Calculations on Ta$_2$MoSi (space group Ama2, No. 40) with DFT-PBEsol yield a formation energy from the elements of -0.4 eV atom⁻¹.

Calculations on Cs$_3$ClBr$_2$ (space group P$\bar{3}$m1, No. 164) with MACE-MPA-0 (machine-learned potential) yield a formation energy from the elements of -2.0 eV atom⁻¹.